Simulation summary

LiScNiSn (space group F-43m)
functional: WC
mean electron mass: 1.17 electron masses

Ba3Sr3P3ICl2 (space group Cm)
functional: PBEsol
remark: doubtful
mean electron mass: 0.46 electron masses

ScBr2I (space group Cmcm)
functional: OFR2
mean electron mass: 0.87 electron masses

ordered ZnSe0.5S0.25Te0.25 (space group Pm)
functional: LDA (VWN)
mean electron mass: 0.30 electron masses

B6As3PSb2 (space group P1)
functional: optB86b-vdW
mean electron mass: 0.30 electron masses

Sn5SSe2Te2 (space group R3m)
functional: HSE06
mean electron mass: 0.19 electron masses

BaTaNO2 (space group P4mm)
functional: PBEsol
mean electron mass: 0.45 electron masses

Ca5As8 (space group C2/m)
functional: r2SCAN
remark: doubtful
mean electron mass: 0.41 electron masses

Mg2AgAlS4 (space group I-42m)
functional: PBEsol
mean electron mass: 0.23 electron masses

ordered IrAsTe0.5Se0.5 (space group P2_1)
functional: vdW-DF2
mean electron mass: 0.32 electron masses

ordered Mg0.5Hg0.5BeTe2 (space group P3m1)
functional: PBEsol
mean electron mass: 0.12 electron masses

Rb2CdF2Br2 (space group I4/mmm)
functional: PBEsol
mean electron mass: 0.41 electron masses

ZrSiC2 (space group P3m1)
functional: LDA (VWN)
mean electron mass: 0.24 electron masses

SrZnC2O6 (space group R-3)
functional: BLYP
mean electron mass: 0.97 electron masses

Pb2MgSn3Se6 (space group C2/m)
functional: r2SCAN
remark: doubtful
mean electron mass: 0.17 electron masses

Li4AgCl5 (space group R3m)
functional: LDA
mean electron mass: 0.67 electron masses